DFT-HSE06 predicts that Al1 As1 Ga1 Sb1 (Pmm2, no. 25) has a calculated minimum direct energy gap of 1.008 eV.
DFT-PBEsol gives Ag1 F6 Ga1 Sn1 (P312, no. 149) a calculated minimum direct energy gap of 2.618 eV.
HISS predicts that Cd3 Se4 Te1 Zn2 (Cm, no. 8) (at 4 GPa) has a calculated minimum direct energy gap of 2.097 eV.
DFT-HSE06 predicts that CO2 (C2) (-2% biaxial strain in the (001) plane) has a calculated minimum direct energy gap of 10.22 eV.
HSE06+D3 predicts that Ca1 Cl2 N2 (C2/m, no. 12) has a calculated minimum direct energy gap of 7.392 eV.
evGW@r2SCAN gives Be2 S1 Se3 Sn2 (P3m1, no. 156) a calculated minimum direct energy gap of 1.180 eV.
HSEsol+SOC gives Al3 B1 P3 Sb1 (Amm2, no. 38) a calculated minimum direct energy gap of 1.394 eV.
DFT-HSE06 gives IrBiTe (P213) a calculated minimum direct energy gap of 1.286 eV.